Computed values

Crystal; Symmetry; Theory; Hole mass (harmonic mean over directions) [m_e]; Shear modulus (Hill average) [GPa]; Young's modulus (Hill average) [GPa]; Elastic constant C11 [GPa]; Elastic constant C12 [GPa]
LiIrO2; R-3m; BEEF-vdW; 2.525; 27.10; 75.49; 236.1; 124.3